Ag_Si defect 5.0 Å beneath the Si/Ti-terminated (210) surface of TiSi, b < c < a setting
functional: RPBE on rescaled rev-vdW-DF2 geometries
remark: the same calculation in rev-vdW-DF2 missed its lab check on pure metals
substitutional formation energy E$_{form}$ (Ag supplied by solid silver, Si removed to solid silicon): 2.46 eV

Mg in place of one Si atom 0.5 Å below the Si/Ti-terminated C54-TiSi2(131) surface, axes a < b < c
functional: r2SCAN+rVV10 on rescaled rev-vdW-DF2 geometries
remark: the same calculation in rev-vdW-DF2 missed its lab check on pure metals
substitutional formation energy E$_{form}$ (Mg supplied by solid magnesium, Si removed to solid silicon): 0.42 eV
E$_{segr}$ from a like site at 4.6 Å depth to this site (negative if exothermic): -1.17 eV

Sc substituting for one Ti atom at a depth of 4.2 Å in Al-terminated γ-TiAl(110), reference cell for Miller indices: 4 atoms
functional: r2SCAN+rVV10 on rescaled rev-vdW-DF2 geometries
remark: the same calculation in rev-vdW-DF2 missed its lab check on pure metals; the slab may have a lower magnetic state
substitutional formation energy E$_{form}$ (Sc supplied by solid scandium, Ti removed to solid titanium): 0.32 eV

one Mg atom filling a monovacancy 2.5 Å beneath the Mo(111) surface
functional: rev-vdW-DF2
remark: this method missed its lab check on pure metals
substitutional formation energy E$_{form}$ (Mg supplied by solid magnesium, Mo removed to solid molybdenum): 1.28 eV
E$_{segr}$ from a like site at 5.2 Å depth to this site (negative if exothermic): 0.00 eV